First-principles data

Crystal & Space group & Functional & Lowest ω$_{opt}$(Γ) (< 0 if imaginary) [cm^-1] & ab-plane electron-phonon resistivity at 300 K [μΩ·cm] & Phonon contribution to the c-axis resistivity at 300 K [μΩ·cm] & EPC constant λ & Electron mean free path λ (300 K) [nm] \\
\hline
YAuZn2Ge & I4mm & PBEsol & 68.94 & 19.39 & 40.66 & 0.388 & 8.028 \\